According to r²SCAN+rVV10, a surface Ni atom (bonded to H and 9 Ni, and to C of the adsorbate; level with the adsorbate-free surface's top heavy atom; one of 2 alike) beside the adsorbed product of the step ZnEt2 → ZnEt* + Et* on adsorbate-free Ni(111) (coverage 1.20 per nm²) (remark: the product may have lower forms) has an internuclear distance of the nickel-hydrogen bond of 1.84 angstrom, a Ni-Ni bond length (min) of 2.43 angstrom, a Ni-Ni bond length (max) of 2.51 angstrom and a r(Ni_surf–C_ads) of 2.17 angstrom.
According to rev-vdW-DF2, the band of the Hf-N stretch of N bonded to two C and Hf (mixed with the rock of CH3 bonded to N; 2 modes per cell) at the reacting site after the step N-H* + Hf(NMe2)4 → N-Hf(NMe2)3* + HNMe2 on β-Si₃N₄(10-10) with 4.5 NH₂/nm² and 4.5 NH/nm² (1.3 nm² cell) (remark: not checked against measurements; the product may have lower forms; less sure, as it couples to atoms that were held) has an IR intensity per cell with the field normal to the surface of 9.9 km/mol.
According to HSE06 hybrid DFT, N on O's site next to N on O's site in ZrSiO4 [I41/amd] (in its lowest form at each charge) (remark: not checked against measurements) has a minimum principal component of the elastic dipole tensor for q = 0 (positive = expansive) of -4.3 eV, a median of the three elastic dipole tensor eigenvalues for the defect with charge 0 (positive when the crystal tends to expand) of 5.1 eV and a highest principal component of the elastic dipole tensor, P_max (charge state 0, positive for expansion of the host) of 9.7 eV.
At the HSE06 on r²SCAN geometries level, SiC (polytype 3C, space group F-43m, dopant In, C-site dopant occupancy 3.7%, concentration 1.8×10²¹ cm⁻³) (periodic array of neutral dopants, at the undoped r2SCAN lattice, no spin-orbit coupling) (remark: not checked against measurements; dopant states pin the Fermi level, so the carrier count is an estimate) shows a height of the Fermi level above the conduction band bottom for rigid-band doping of the pure crystal to the same free-electron density of 0.110 eV and a DOS at the Fermi level in the rigid-band approximation (undoped host, same electron density) of 1.2e+21 per eV per cm³.
According to r2SCAN meta-GGA, a Ga atom (with a share of the trapped electrons; neighbours O at 1.88, 1.89 and 1.89 Å; nearest metal In at 2.75 Å; 1.5 Å from the defect) at an O vacancy (charge 0; the missing O was bonded to 2 In and 1 Ga; nearest metals Ga at 1.5 Å, In at 1.6 Å, In at 2.3 Å, In at 3.2 Å and In at 3.5 Å) in non-crystalline In–Ga–Zn oxide with [In]:[Ga]:[Zn] = 10:1:1 (remark: such values missed their lab check; a learned potential made the glass) has a gallium-71 quadrupolar coupling C_Q of -8.2 MHz and an EFG tensor asymmetry of 0.69.
According to DFT (PBEsol), Ta diffusion along the coincidence interface of Cu(111) with Si-terminated 3C-SiC(111) (matched at 13:9 surface cells, rotated by 13.9°, SiC strained by -1.4% and -1.4%) (remark: the same calculation in r2SCAN missed its lab check; an idealized interface) has a solute segregation energy from the preferred site in bulk copper (negative for binding) of -1.03 eV.
At the HSE06 hybrid DFT level, Li on Al's site next to interstitial H in wurtzite AlN [P63mc] (charge +1, spin 1, about Cs symmetry, nucleus: N with 4 Al at 1.87 to 1.90 Å, 2.91 Å from the atom with the most spin, mean of 2 alike) (remark: the ground state is unsure) shows a ¹⁴N Fermi contact hyperfine constant of 1.48 MHz, a ¹⁴N dipolar HFCC A_dip (A∥ = A_iso + 2A_dip) of 1.47 MHz, a CQ(¹⁴N) of 0.25 MHz, an asymmetry parameter of the electric-field-gradient (EFG) tensor of 0.37, a Voronoi atomic spin population ρ of 0.050 electrons and a s-orbital spin population in the atom's PAW sphere of 0.002 electrons.
According to rev-vdW-DF2, the band of the Si-O stretch of OH bonded to Si (2 modes per cell) at the reacting site after the step O-HfI3* + NH3 → O-HfI2(NH2)* + HI (earlier: HfI4 binds at O-H and loses I as HI) on Q³ α-cristobalite SiO₂(101) surface (4.9 SiOH nm⁻²) (1.6 nm² cell) (remark: not checked against measurements; the product may have lower forms) has an IR intensity per cell with the field normal to the surface of 40 km/mol.
At the r²SCAN+rVV10 level, the band of the bend of OH bonded to Ga and In (mixed with the bend of OH bonded to Ga; the lower in wavenumber of 2 such; one mode per cell) at the reacting site after the step O-AlCl2* + H2O → O-AlCl(OH)* + HCl (earlier: AlCl3 monomer binds at O-H and loses Cl as HCl) on amorphous InGaZnO₄ with 6.9 OH/nm² (1.2 nm² cell) (remark: such values missed their lab check in r2SCAN+rVV10; one small patch, and a learned potential made the glass; noisy force constants; the product may have lower forms) shows a vibrational frequency in the harmonic approximation of 878 cm^-1 and a ν̃_harm with H replaced by ²H of 642 cm^-1.
At the harmonic transition-state theory on optB88-vdW//rev-vdW-DF2 level, the reaction Cu(P(CH3)3)(acac)* → Cu(CH3C(O)CHC(CH2)O)(P(CH3)3)* + H* on Al/Cu-terminated η2-CuAl(001) (axes b < c < a) (acac: acetylacetonate) (remark: the same calculation in rev-vdW-DF2 missed its lab check on barriers; a bond is so stretched that an adsorbate may be little more than its pieces) shows a log10 of the reverse rate coefficient in s⁻¹ per surface site at 300 °C, for unit coverages of the reacting species of 1.4.
According to PBEsol ΔSCF on r²SCAN+rVV10 geometries, a C atom (in C3H7O; bonded to H, O and 2 C) of the adsorbed product of the step Ti(OiPr)4 → Ti(OiPr)3* + OiPr* on bare TiN(100) surface (coverage 0.86 per nm²) (remark: its lab check passed, but had no case like this; not fully relaxed in its magnetic state; the product may have lower forms; the hole is probably overscreened in this small cell) has a C 1s core-level binding energy (CLBE, Fermi-level reference, aligned to one measured peak) of 287.38 eV.
According to DD-r²SCAN, Zr at the Ga position in GaP (net spin 1 μB at charge 0 and 2 μB at charge -1) has a total mass-weighted distortion ΔQ (0/-1) of 1.01 amu^½ Å and a largest atomic displacement between the 0 and -1 charge states of 0.03 angstrom.
According to optB88-vdW on rev-vdW-DF2 geometries, an ordered monolayer of the alkyne C10H18 (R-C≡CH → RCC* + ½ H2, R = octyl) on bare Ir(111) substrate (remark: this kind of calculation missed its lab check) has a grafting density giving the lowest per-molecule energy (of 3.93, 4.49 and 5.24) of 3.93 molecules/nm².
According to transition-state theory with Eckart tunneling on r²SCAN-D4//ωB97X-D3(BJ), the gas-phase reaction of Co(CH₂CHCH₂)(CO)₂ with CH₃OH giving the oxidative-addition product CoH(CH₂CHCH₂)(CH₃O)(CO)₂ (remark: the same calculation in ωB97M-V missed its lab check on rates; may be far slower at low pressure) has a base-10 logarithm of the limiting high-pressure rate constant k∞ in cm³ molecule⁻¹ s⁻¹ at 100 °C of -28.8, a base-10 logarithm of the limiting high-pressure rate constant k∞ in cm³ molecule⁻¹ s⁻¹ at 200 °C of -25.9, a base-10 logarithm of the limiting high-pressure rate constant k∞ in cm³ molecule⁻¹ s⁻¹ at 300 °C of -23.9 and a base-10 logarithm of the limiting high-pressure rate constant k∞ in cm³ molecule⁻¹ s⁻¹ at 400 °C of -22.5.
According to r2SCAN meta-GGA, a single H trapped at an O vacancy in amorphous In–Si–O with an In:Si cation ratio of 14:1 (mean over sites) (remark: a learned potential made the glass; not checked against measurements; only 6 of 12 sites gave a value) has a reaction energy per H for filling the vacancy from H₂ gas (negative = favorable), charge state 0 when empty and +1 when filled, Fermi level at the CBM of -0.76 eV.
According to transition-state theory on r²SCAN+rVV10, a lone Al atom adsorbed on Cu(100) with both in-plane lattice constants expanded by 1.5% (remark: not checked against measurements) has a hopping rate per path in the easiest direction at 25 °C of 1500 s⁻¹, a hopping rate per path in the easiest direction at 100 °C of 130000 s⁻¹, a hopping rate per path in the easiest direction at 250 °C of 2.1e+07 s⁻¹ and a hopping rate per path in the easiest direction at 400 °C of 3.5e+08 s⁻¹.
At the optB86b-vdW level, a parallel bilayer of CdI2-type PbBr2 in AbC CaB stacking (sites lettered from the bottom, anions in capitals) (remark: not checked against measurements; sensitive to the choice of valence shells) shows a total energy referenced to the AbC AbC stacking order of 84.81 meV per unit cell and a d_int (distance between the layers' facing atomic planes) of 3.770 angstrom.
At the rev-vdW-DF2 level, the reaction SiH2I2* → SiHI2* + H* on Co/Si-terminated CoSi(100) precovered with 3.2 Me-amd per nm² (1.56 nm² cell, Me-amd: N,N'-dimethylacetamidinate) (remark: this method missed its lab check on clean surfaces' barriers; it may split as it lands; the layer has a lower arrangement that the search missed; the barrier may be too low, as DFT didn't follow the whole path) shows a forward activation barrier from the adsorbed reactant of 0.50 eV.
According to RPBE on rescaled r²SCAN geometries, a free-standing 0.97 nm diameter [0001] nanowire of Pd2Al3 [P-3m1] (24 atoms per repeat, as Al14Pd10) (remark: not checked against measurements) has an energy ΔE above the bulk crystal at T = 0 K with Pd metal as the reservoir for atoms in excess of stoichiometry of 0.493 eV atom⁻¹ and a surface energy per nominal area at 0 K (excess atoms referenced to Pd metal) of 1.17 J m⁻².
At the PBE0-D3(BJ)//ωB97X-D3(BJ) level, the product complex of the gas-phase ligand exchange Ta((CH3)3CN)(N(CH3)2)3 + SiH(CH3)3 → TaH((CH3)3CN)(N(CH3)2)2 + Si(CH3)3(N(CH3)2) (singlet) (remark: not checked against measurements) shows a ΔH(298 K) relative to separated reactants of 0.6 kJ/mol.
At the PBEsol (partly with r²SCAN force constants) + T-matrix and Boltzmann transport level, Li at the Ga position in GaN (neutral, 2 unpaired electrons, 1e20 defects/cm³, averaged over directions) (remark: the same calculation in r2SCAN missed its lab check; leaves out scattering by the defect's spin or reorientation; the change in the bonds probably reaches beyond the atoms calculated; from a small supercell, whose images affect the defect strongly; sensitive to a small gap between the defect's levels) shows a LTC at 300 K with a 20 nm boundary MFP of 14.5 W/m-K, a LTC at 300 K with a 100 nm boundary MFP of 28.7 W/m-K and a LTC at 300 K with a 1000 nm boundary MFP of 51.4 W/m-K.
At the r2SCAN meta-GGA level, Rh migration by the vacancy mechanism in WSi2 [I4/mmm] (on W's site, paired with a vacancy of W, rich limits set by the pure elements or spontaneous vacancies, ignoring other compounds) (remark: this method missed its lab check; may not be converged with the cell's size; an upper bound; diffusion in real samples may be far faster) shows an Ea for diffusion, equilibrium cv, W-rich of 9.85 eV and an Ea for diffusion, equilibrium cv, Si-rich of 8.91 eV.
At the binary-encounter-Bethe (BEB) theory on G0W0 levels//ωB97X-D3(BJ) level, gaseous GeCl4(py) (name: tetrachloro(pyridine)germanium) (remark: this method missed its lab check) shows a total electron ionization (EI) cross-section maximum of 30.0 Å².
At the rev-vdW-DF2 level, an individual H atom on an uncovered ZrN(100) substrate (remark: not checked against measurements; the program warned about an electronic state) shows an atomic adsorption energy with respect to the isolated atom (negative means binding) of -2.566 eV.